Relaxed structures from a DFT study of randomly placed Mn atoms on Ru sites in Ru (P63/mmc); 12.0 per 100 lattice sites, begun with parallel moments

They can include metastable forms, forms that only their symmetry keeps from distorting, and reference structures, such as a clean host or a free molecule. Many lattices were held, and may come from another functional. Learned potentials proposed many of the starting structures, and made any amorphous part.

A periodic cell (23 Mn and 169 Ru atoms), relaxed in PBEsol with the lattice free:
192
Lattice="5.3292 -9.2296 -8.3993 10.6576 -0.0005 8.3994 -5.3313 -9.2344 8.4032" pbc="T T T"
Ru 5.346 -10.751 -5.238
Ru 4.025 -8.462 -5.25
Mn 6.688 -8.453 -5.214
Ru 2.658 -12.302 -3.144
Ru 5.346 -12.302 -3.132
Ru 4.001 -9.994 -3.142
Ru 9.361 -10 -3.116
Ru 6.697 -9.936 -3.133
Ru 2.675 -7.702 -3.148
Ru 5.403 -7.705 -3.147
Mn 7.983 -7.704 -3.138
Ru 4.006 -5.39 -3.147
Mn 10.682 -10.762 -1.052
Ru 9.323 -8.485 -1.063
Mn 11.992 -8.494 -1.102
Mn 6.683 -8.45 -1.061
Ru 7.999 -6.197 -1.103
Ru 2.659 -15.377 -1.038
Ru 4.002 -13.069 -1.032
Ru 6.688 -13.067 -1.005
Ru 1.3 -13.029 -1.02
Ru 2.668 -10.757 -1.027
Ru 8.009 -10.775 -1.021
Ru 5.328 -10.736 -1.023
Ru 1.325 -8.486 -1.048
Ru 4.034 -8.478 -1.023
Ru 5.353 -6.182 -1.039
Ru 2.66 -6.149 -1.043
Ru 3.987 -3.857 -1.042
Mn 1.329 -3.849 -1.043
Mn -0.01 -12.291 1.031
Ru 9.36 -10.075 1.041
Ru 1.325 -10.034 1.03
Ru 6.646 -9.995 1.043
Ru 11.942 -10.024 1.012
Ru 14.642 -10 1.045
Ru 0.002 -7.692 1.046
Ru 7.974 -7.712 1.022
Ru 10.676 -7.711 1.012
Ru 13.302 -7.708 1.013
Ru 1.338 -5.374 1.039
Ru 9.317 -5.396 1.031
Ru 0.019 -3.086 1.034
Ru 2.654 -3.091 1.049
Ru 0.012 -16.926 1.07
Ru 2.644 -16.924 1.096
Ru 1.322 -14.593 1.057
Ru 3.998 -14.613 1.077
Ru 6.682 -14.619 1.073
Ru 2.675 -12.282 1.067
Ru 5.331 -12.286 1.068
Mn 8.012 -12.302 1.057
Mn 10.641 -12.274 1.051
Mn 4.01 -9.981 1.073
Ru 2.697 -7.741 1.077
Ru 5.321 -7.719 1.086
Ru 4.02 -5.402 1.079
Ru 6.648 -5.388 1.095
Ru 5.35 -3.082 1.083
Ru 1.333 -0.746 1.078
Ru -1.315 -13.074 3.129
Ru 1.322 -13.058 3.137
Ru 9.331 -13.046 3.108
Ru 11.951 -13.039 3.115
Ru 0.003 -10.796 3.126
Ru 8.013 -10.788 3.122
Mn 10.651 -10.792 3.127
Ru 13.293 -10.767 3.145
Ru -1.337 -8.465 3.144
Ru 1.35 -8.473 3.147
Mn 4.008 -8.483 3.148
Ru 9.336 -8.49 3.127
Ru 11.979 -8.49 3.138
Ru 6.625 -8.449 3.146
Ru 10.654 -6.158 3.135
Ru 13.318 -6.162 3.143
Ru 7.959 -6.15 3.144
Ru 9.306 -3.851 3.146
Ru -1.327 -3.839 3.147
Ru 3.959 -17.692 3.2
Ru 0.02 -15.401 3.161
Ru 2.673 -15.417 3.215
Ru 5.313 -15.379 3.192
Ru 8.006 -15.402 3.187
Ru 4.02 -13.094 3.205
Ru 6.659 -13.051 3.15
Ru 5.285 -10.752 3.177
Ru 2.713 -10.716 3.153
Ru 0.006 -6.153 3.153
Ru 2.715 -6.182 3.158
Mn 5.324 -6.153 3.163
Ru 1.343 -3.855 3.157
Ru 4.044 -3.866 3.168
Mn 6.642 -3.865 3.153
Ru 2.664 -1.525 3.17
Ru 5.363 -1.536 3.189
Ru 6.651 -14.608 5.244
Ru 2.712 -12.301 5.245
Mn 5.311 -12.322 5.244
Ru 7.985 -12.324 5.232
Ru 10.639 -12.294 5.243
Mn 4.004 -9.993 5.225
Ru 6.627 -10.025 5.239
Ru 9.351 -10.024 5.232
Ru 11.954 -10.028 5.249
Ru 2.696 -7.733 5.236
Ru 5.296 -7.692 5.216
Ru 7.985 -7.703 5.236
Ru 10.66 -7.695 5.24
Ru 6.622 -5.385 5.219
Ru 9.312 -5.384 5.243
Ru 7.954 -3.078 5.233
Ru 5.351 -16.941 5.282
Mn 7.966 -16.944 5.267
Ru 1.368 -14.626 5.254
Mn 4.009 -14.629 5.256
Mn 9.317 -14.625 5.252
Ru 11.954 -14.598 5.253
Ru -2.68 -12.321 5.268
Ru 0.003 -12.315 5.253
Ru -1.332 -10.003 5.256
Ru 1.358 -10.005 5.253
Ru -2.676 -7.688 5.254
Ru -0.001 -7.697 5.256
Ru -1.331 -5.379 5.26
Ru 1.344 -5.39 5.264
Ru 4.036 -5.393 5.269
Ru 11.991 -5.365 5.262
Ru 2.674 -3.081 5.272
Ru 10.666 -3.084 5.263
Ru 5.357 -3.045 5.269
Mn 6.654 -0.733 5.291
Ru 9.272 -17.691 7.325
Ru 5.323 -15.399 7.317
Ru 7.988 -15.419 7.284
Ru 10.633 -15.374 7.328
Ru 4.013 -13.104 7.291
Ru 6.643 -13.068 7.316
Ru 9.342 -13.068 7.34
Ru 2.682 -10.763 7.333
Ru 5.301 -10.788 7.29
Ru 8.017 -10.772 7.33
Ru 3.991 -8.453 7.347
Ru 9.338 -8.481 7.343
Ru 6.637 -8.439 7.332
Ru 7.96 -6.153 7.341
Ru 10.662 -6.135 7.348
Ru 9.335 -3.844 7.345
Ru 10.659 -1.553 7.347
Ru 7.918 -1.511 7.316
Ru 1.334 -13.088 7.357
Ru -2.687 -10.788 7.363
Ru 0.003 -10.775 7.361
Mn 10.649 -10.795 7.354
Ru -4.008 -8.46 7.356
Ru -1.343 -8.461 7.371
Ru 1.357 -8.451 7.378
Ru 0.004 -6.153 7.373
Ru 2.696 -6.174 7.378
Mn 5.326 -6.156 7.352
Ru 4.025 -3.802 7.406
Ru 6.619 -3.838 7.367
Ru 6.657 -14.624 9.43
Ru 9.328 -14.61 9.436
Ru 5.316 -12.308 9.434
Ru 8.01 -12.308 9.433
Ru 3.979 -9.986 9.444
Ru 6.65 -10.002 9.433
Ru 9.356 -10.036 9.418
Ru 5.286 -7.665 9.427
Ru 7.982 -7.692 9.438
Ru 4.003 -5.373 9.439
Ru 6.621 -5.382 9.428
Ru 9.321 -5.384 9.443
Ru 7.966 -3.068 9.439
Ru 2.649 -12.325 9.473
Ru -1.332 -10.002 9.474
Ru 1.347 -9.979 9.465
Ru 0.022 -7.688 9.478
Mn 2.662 -7.687 9.459
Ru 6.651 -13.08 11.543
Ru 7.991 -10.77 11.544
Ru 6.643 -8.455 11.544
Ru 3.947 -8.439 11.548
Ru 7.986 -6.145 11.547
Ru 2.625 -10.776 11.576
Ru 5.32 -10.771 11.551
Ru 1.359 -8.463 11.599
Ru 5.299 -6.137 11.564
Ru 3.94 -9.98 13.648
Ru 6.649 -9.997 13.651
Ru 5.268 -7.67 13.65

A periodic cell (23 Mn and 169 Ru atoms, net moment 0.1 μB), relaxed in PBEsol with the lattice free:
192
Lattice="-7.9886 9.2227 -4.2012 -2.6604 4.6096 12.5955 10.6657 9.2349 -0.0006" pbc="T T T"
Ru -6.654 8.482 -3.157
Ru -5.326 10.757 -3.156
Mn -2.662 10.761 -3.138
Ru -3.984 13.038 -3.144
Ru -1.342 13.067 -3.119
Ru -0.016 15.368 -3.124
Ru 2.679 15.394 -3.144
Ru 1.33 17.71 -3.141
Ru -1.332 5.361 -1.056
Ru 4.043 10.02 -1.051
Ru 5.345 12.276 -1.051
Ru -4.006 5.395 -1.014
Ru 1.327 5.39 -1.047
Ru -5.343 7.688 -0.986
Ru -2.644 7.694 -1.014
Ru -0.021 7.699 -1.026
Ru 2.67 7.696 -1.048
Ru -6.632 9.984 -0.996
Ru -3.984 10.035 -1.008
Ru -1.365 9.991 -1.013
Ru 1.335 10.002 -1.044
Ru 6.661 10.037 -1.028
Ru -5.325 12.276 -1.016
Ru -2.635 12.291 -1.011
Ru -0.021 12.343 -1.021
Ru 2.676 12.31 -1.042
Ru 8.022 12.307 -1.046
Mn -1.327 14.594 -1.039
Ru 1.333 14.62 -1.044
Ru 4.028 14.636 -1.02
Ru 0.005 16.907 -1.049
Ru 2.701 16.946 -1.02
Ru -0.001 1.536 1.042
Mn -2.665 10.752 1.045
Ru -0.051 10.768 1.048
Ru 2.693 10.771 1.047
Mn 5.355 10.777 1.044
Ru 6.667 13.045 1.049
Mn -1.335 13.071 1.037
Ru 4.022 13.078 1.048
Ru -2.632 15.329 1.023
Ru -0.021 15.341 1.021
Ru -1.302 17.704 1.04
Ru -1.341 3.846 1.069
Ru 1.329 3.848 1.055
Ru 2.662 6.149 1.06
Ru 5.342 6.14 1.074
Ru -2.653 6.164 1.079
Ru -0.045 6.158 1.084
Mn -6.648 8.471 1.087
Ru -4 8.489 1.061
Mn -1.353 8.465 1.062
Ru 1.295 8.456 1.059
Ru 4.008 8.477 1.053
Ru 6.661 8.511 1.052
Ru -7.946 10.727 1.071
Mn -5.34 10.755 1.086
Mn 7.982 10.784 1.053
Ru -6.633 13.042 1.07
Ru -3.99 12.995 1.072
Ru 1.323 13.076 1.052
Ru 2.723 15.438 1.079
Mn 5.326 15.406 1.058
Ru 1.375 17.691 1.063
Ru -3.986 5.398 3.125
Ru -5.359 7.711 3.101
Ru 5.349 7.677 3.148
Mn -6.636 9.981 3.1
Ru -4.033 10.019 3.101
Ru -1.351 9.961 3.116
Ru 1.335 9.999 3.143
Ru 4.029 10.009 3.129
Ru 6.696 10.043 3.121
Ru -7.946 12.276 3.135
Mn -5.335 12.255 3.121
Ru -2.654 12.272 3.103
Ru -0.009 12.313 3.123
Ru 2.676 12.306 3.146
Ru 5.343 12.298 3.122
Ru 8.013 12.299 3.148
Ru -4.001 14.579 3.136
Ru -1.325 14.582 3.117
Ru 1.362 14.634 3.137
Ru 4.03 14.652 3.125
Ru -2.65 16.907 3.138
Ru 0.037 16.908 3.137
Mn 2.713 16.956 3.119
Ru 1.374 19.214 3.12
Ru 0.002 3.089 3.159
Mn -1.313 5.399 3.172
Ru 1.29 5.388 3.179
Ru 4.015 5.365 3.159
Ru -2.65 7.714 3.165
Ru -0.053 7.662 3.184
Ru 2.662 7.691 3.15
Ru 9.311 10.023 3.157
Ru -1.317 3.863 5.227
Mn -0.024 6.147 5.235
Ru 2.644 6.148 5.246
Ru -2.612 6.183 5.212
Mn -1.344 8.44 5.238
Ru 1.297 8.431 5.245
Mn -3.978 8.459 5.239
Ru 3.996 8.453 5.246
Ru -7.966 10.747 5.22
Ru -5.331 10.743 5.18
Ru -2.668 10.702 5.223
Ru -0.008 10.738 5.238
Ru 5.369 10.773 5.235
Mn 8.008 10.774 5.239
Ru -4.007 13.04 5.214
Ru -6.632 13.055 5.217
Ru -1.327 13.057 5.238
Ru 6.684 13.062 5.238
Ru -5.343 15.384 5.249
Ru -2.66 15.363 5.239
Ru 0.01 15.366 5.245
Ru 2.693 15.404 5.225
Ru 5.364 15.411 5.232
Ru -4.012 17.681 5.246
Ru -1.319 17.685 5.24
Ru 1.373 17.676 5.216
Ru 4.023 17.701 5.182
Ru 0.022 19.998 5.234
Ru 2.677 10.779 5.266
Ru -9.315 13.094 5.256
Ru 1.359 13.06 5.266
Ru 3.995 13.071 5.262
Ru -1.308 5.396 7.315
Ru 1.33 5.374 7.322
Ru -5.292 7.704 7.334
Ru -2.668 7.706 7.308
Ru -0.001 7.675 7.32
Ru -6.652 9.991 7.334
Ru -3.993 9.954 7.329
Ru -1.325 9.971 7.315
Ru 4.007 10.016 7.344
Ru 6.702 10.012 7.321
Ru -7.989 12.322 7.343
Ru -5.319 12.288 7.337
Ru -2.66 12.29 7.336
Ru 0.033 12.294 7.346
Mn 2.68 12.307 7.347
Ru 5.33 12.31 7.344
Ru 8.019 12.292 7.313
Ru -1.326 14.6 7.349
Ru 6.69 14.617 7.333
Ru -5.335 16.902 7.347
Ru -2.655 16.913 7.348
Ru 0.025 16.916 7.344
Ru -1.316 19.229 7.349
Ru 1.357 19.227 7.343
Ru 0.029 21.559 7.349
Ru 2.649 7.695 7.364
Ru 1.348 9.986 7.356
Ru -6.656 14.608 7.369
Ru -4.009 14.608 7.366
Ru 1.383 14.608 7.361
Ru 3.991 14.616 7.36
Ru 2.694 16.904 7.358
Mn -3.986 8.452 9.436
Ru -1.33 8.457 9.434
Mn 1.33 8.451 9.446
Ru -5.314 10.733 9.446
Ru -2.674 10.736 9.439
Ru 0.014 10.737 9.442
Ru 2.663 10.765 9.426
Ru 5.339 10.77 9.443
Ru -1.329 13.059 9.446
Ru 1.37 13.08 9.427
Ru 3.977 13.085 9.427
Ru 6.678 13.081 9.443
Ru 0.033 15.375 9.444
Mn 2.678 15.379 9.444
Ru 5.339 15.403 9.444
Ru 1.361 17.671 9.447
Ru 4.027 17.675 9.446
Ru -2.661 6.16 9.455
Ru -0.002 6.152 9.459
Ru -7.984 10.769 9.456
Ru -6.641 13.084 9.463
Ru -4.008 13.084 9.456
Ru -2.687 15.379 9.458
Ru -1.322 17.683 9.452
Mn -1.329 5.387 11.546
Ru -2.661 7.68 11.531
Ru 0.008 7.679 11.532
Ru 1.342 9.971 11.528
Ru 2.674 12.302 11.544
Ru 5.336 12.311 11.548
Ru 4.003 9.998 11.553
Ru 6.674 14.625 11.568

A periodic cell (23 Mn and 169 Ru atoms, net moment 0.1 μB), relaxed in PBEsol with the lattice free:
192
Lattice="1.3335 -2.3119 12.5956 -12.0022 -6.9307 0.001 6.6541 -11.5265 -4.1911" pbc="T T T"
Mn -0.025 -12.283 -3.151
Ru -5.385 -16.901 -3.091
Ru -2.689 -16.911 -3.136
Ru -4.039 -14.62 -3.123
Ru -1.339 -14.583 -3.146
Ru 1.309 -14.581 -3.14
Ru 2.642 -12.281 -3.144
Ru 5.292 -12.288 -3.127
Ru 3.971 -10.018 -3.095
Ru -1.32 -13.053 -1.063
Ru 1.321 -13.036 -1.058
Ru -7.999 -10.796 -1.073
Ru -0.002 -10.777 -1.098
Ru -2.664 -10.749 -1.052
Ru -6.663 -8.465 -1.051
Ru -1.307 -8.472 -1.099
Ru 1.325 -8.464 -1.075
Ru 0.001 -6.177 -1.074
Ru 2.686 -6.152 -1.071
Ru 1.333 -3.847 -1.057
Ru -4.049 -17.669 -1.038
Mn -5.356 -15.39 -1.039
Ru -2.697 -15.375 -1.041
Ru -0.005 -15.363 -1.038
Ru -6.658 -13.074 -1.042
Ru -4.032 -13.076 -1.031
Ru 4 -13.003 -1.012
Ru -5.308 -10.782 -1.003
Mn 2.666 -10.765 -1.049
Mn 5.311 -10.768 -1.027
Ru -3.991 -8.481 -1.03
Ru 4.007 -8.494 -1.045
Ru -2.665 -6.154 -1.047
Ru -5.384 -16.935 1.006
Ru -6.656 -14.617 1.027
Ru -4.047 -14.616 1.033
Ru -7.993 -12.318 1.045
Mn -5.332 -12.303 1.045
Ru -2.711 -12.287 1.048
Mn 5.317 -12.299 1.047
Ru 3.993 -10.051 0.998
Ru -6.645 -10.028 1.048
Ru -1.356 -9.995 1.049
Ru -2.668 -3.043 1.04
Ru -2.692 -16.924 1.063
Ru -1.345 -14.609 1.062
Ru 1.326 -14.582 1.087
Ru 0.008 -12.309 1.074
Ru 2.647 -12.292 1.063
Ru -9.342 -10.011 1.052
Mn -4.004 -10.017 1.051
Ru 1.335 -9.989 1.052
Ru -10.691 -7.701 1.058
Ru -8.007 -7.702 1.051
Ru -5.321 -7.712 1.056
Ru -2.667 -7.693 1.075
Ru 0.008 -7.709 1.067
Ru 2.639 -7.708 1.065
Ru -6.668 -5.385 1.054
Ru -3.979 -5.385 1.072
Ru -1.356 -5.397 1.076
Ru 1.328 -5.389 1.05
Ru -0.016 -3.077 1.062
Ru -5.35 -15.393 3.145
Ru -6.652 -13.071 3.127
Ru -4.019 -13.073 3.135
Ru 3.992 -13.072 3.145
Ru 6.602 -13.11 3.11
Ru -8.007 -10.78 3.148
Ru -5.309 -10.781 3.102
Ru -2.683 -10.76 3.131
Ru 5.32 -10.783 3.125
Ru -6.661 -8.464 3.148
Mn 1.332 -8.468 3.148
Ru 3.973 -8.473 3.144
Ru -4.009 -17.683 3.175
Ru -1.36 -17.668 3.186
Ru -2.674 -15.4 3.18
Ru 0.028 -15.333 3.191
Ru 2.659 -15.342 3.176
Ru -1.319 -13.068 3.161
Mn 1.315 -13.087 3.185
Ru 0.02 -10.764 3.157
Ru 2.644 -10.764 3.157
Ru -9.34 -8.463 3.155
Ru -3.965 -8.446 3.153
Ru -1.339 -8.435 3.179
Ru -7.999 -6.153 3.151
Mn -2.667 -6.17 3.169
Ru -0.012 -6.169 3.157
Ru 2.651 -6.172 3.153
Ru -5.302 -6.15 3.152
Ru -3.975 -3.845 3.163
Ru -1.33 -3.848 3.182
Ru 1.311 -3.83 3.175
Ru -0.044 -1.532 3.203
Mn 1.319 -14.584 5.249
Ru 5.31 -12.307 5.25
Ru -6.673 -10.014 5.247
Ru -3.989 -9.99 5.244
Ru -5.309 -7.693 5.249
Mn -2.665 -7.669 5.231
Ru -0.005 -7.703 5.237
Ru 2.632 -7.712 5.231
Ru -3.964 -5.412 5.235
Ru -4.024 -19.228 5.253
Ru -5.341 -16.925 5.261
Mn -2.694 -16.932 5.261
Ru -0.016 -16.89 5.262
Ru -6.683 -14.605 5.273
Ru -4.009 -14.638 5.26
Ru -1.327 -14.602 5.282
Ru 4.009 -14.645 5.259
Ru -7.991 -12.332 5.268
Ru -5.354 -12.324 5.267
Ru -2.66 -12.317 5.271
Ru -0.001 -12.349 5.258
Ru 2.619 -12.327 5.255
Ru -9.365 -10.008 5.254
Ru -1.346 -9.993 5.25
Ru 1.343 -10.004 5.266
Ru 3.968 -10.016 5.276
Ru -10.711 -7.722 5.254
Ru -8.008 -7.693 5.252
Ru -6.667 -5.38 5.257
Ru -1.346 -5.384 5.253
Ru 1.307 -5.371 5.252
Ru -2.607 -3.063 5.274
Mn -0.036 -3.088 5.259
Ru -4.006 -17.681 7.345
Ru -1.367 -17.671 7.335
Ru -2.666 -15.387 7.34
Ru -7.995 -10.799 7.349
Ru -5.339 -10.784 7.349
Ru -2.645 -10.788 7.349
Ru -6.664 -8.465 7.347
Ru -1.345 -8.45 7.33
Ru -3.97 -8.446 7.329
Ru 2.675 -6.165 7.348
Ru -2.638 -6.133 7.349
Ru 1.279 -3.838 7.325
Ru -5.368 -15.354 7.377
Ru 2.645 -15.352 7.358
Ru 0.025 -15.331 7.354
Mn -6.668 -13.102 7.366
Ru -3.997 -13.085 7.351
Mn -1.319 -13.064 7.372
Ru 1.288 -13.085 7.38
Ru 3.986 -13.069 7.359
Ru 6.628 -13.087 7.361
Ru 0.034 -10.806 7.403
Mn 2.639 -10.755 7.375
Ru 5.301 -10.774 7.359
Ru -9.336 -8.469 7.351
Ru 1.344 -8.508 7.374
Ru 4.005 -8.442 7.371
Ru -5.322 -6.151 7.353
Ru -0.03 -6.123 7.374
Mn -1.317 -3.863 7.35
Mn -6.675 -14.605 9.432
Ru -1.305 -14.57 9.425
Ru -7.98 -12.36 9.421
Ru -5.358 -12.35 9.424
Ru -2.632 -12.322 9.429
Mn -0.01 -12.33 9.432
Ru 2.621 -12.288 9.436
Ru -9.355 -10.016 9.445
Ru -6.677 -10.009 9.445
Ru -3.991 -10.005 9.443
Ru -1.307 -10.019 9.446
Mn 1.34 -10.027 9.43
Ru 3.957 -10.002 9.428
Ru -8.017 -7.681 9.448
Ru -5.332 -7.698 9.443
Ru -2.654 -7.677 9.443
Ru -0.01 -7.699 9.445
Ru 2.669 -7.718 9.446
Ru -3.998 -5.363 9.448
Ru 1.304 -5.383 9.445
Ru -0.06 -3.127 9.444
Ru -5.35 -16.919 9.471
Ru -4.024 -14.615 9.455
Mn -1.333 -5.353 9.458
Ru -8.005 -10.787 11.542
Ru -6.668 -8.466 11.546
Ru -5.329 -6.153 11.544
Ru -2.637 -6.113 11.522
Ru -0.029 -6.125 11.525
Mn -1.334 -3.862 11.52
Ru 1.298 -3.848 11.546
Ru -9.345 -8.462 11.551
Ru -3.989 -8.457 11.551
